- InGaZnO4 (amorphous, low density, 4.75 g/cm³), O atom (bonded to 2 In and 1 Zn; 3.43 Å from the defect) at interstitial H (charge +1; as a hydroxyl; nearest metals Zn at 2.5 Å, In at 2.6 Å, Ga at 2.6 Å, Zn at 2.6 Å and Zn at 2.8 Å): LAK on r²SCAN geometries (remark: such values missed their lab check; a learned potential made the glass; includes a lasting rearrangement of the glass) nuclear quadrupole coupling constant C_Q of ¹⁷O 4.43 MHz
- amorphous In-Ga-Zn oxide (In:Ga:Zn = 2:1:1), O atom (bonded to 2 In and 2 Zn; 3.79 Å from the defect) at interstitial H (charge -1; as H on metal; nearest metals In at 1.8 Å, Zn at 1.9 Å, Zn at 1.9 Å, Zn at 2.3 Å and Ga at 3.2 Å): r2SCAN (remark: such values missed their lab check; a learned potential made the glass; usually not the lowest form at this charge) nuclear quadrupole coupling constant C_Q of ¹⁷O 1.69 MHz, ηQ 0.20